First-principles data

crystal  symmetry  case  functional  result
tetragonal Au3Pd4Mn  I4/mmm  (112) slab  DFT (r2SCAN)  specific surface energy 1.45 J/m^2
cubic InHf3N  Pm-3m  -  DFT (r2SCAN)  intermediate principal plasma energy normalized to the largest 1; solar absorptance of a flat surface 47 %; daylight transmittance at a film thickness of 200 nm 0.00 %; localized surface plasmon resonance quality factor −ε_1/ε_2 at 555 nm 0.00; reflectance R at λ = 555 nm 41 %; variation of reflectance R with polarisation at 555 nm 0 points
monoclinic HgAg2SiSeS3  Cm  (110) slab  DFT (r2SCAN)  specific surface energy 0.30 J/m^2
triclinic Hf3CeO8  P1  -  DFT (r2SCAN)  proportion of the positive part of the thermal expansion coefficient α at 300 K cancelled by phonons with Grüneisen parameter γ < 0, from the r2SCAN functional 0.00 %; mean linear thermal expansion coefficient at 300 K within the full quasi-harmonic approximation (r2SCAN) 7.9 ppm/°C; highest linear thermal expansivity over all directions at 300 K from r2SCAN 10.6 ppm/°C; min. directional CLTE (r2SCAN, 300 K) 4.8 ppm/°C; lowest axial thermal expansion coefficient α_min at 300 K from r²SCAN 4.8 ppm/°C; range of linear CTE across the three axes (r2SCAN, 300 K) 5.77 ppm/°C
Zr2Pd3P3  Pnma  (101) surface  DFT (r2SCAN)  E_vac − E_F 4.94 eV
rock-salt indium monotelluride  -  (210) slab  r²SCAN+rVV10  E_vac − E_F 4.43 eV
half-Heusler CoVSb  -  (111) slab  DFT (r2SCAN)  specific surface energy 1.45 J/m^2
rhombohedral Bi3AsS3  R3m  -  DFT (r2SCAN)  shear modulus 17 GPa; modulus of elasticity 43 GPa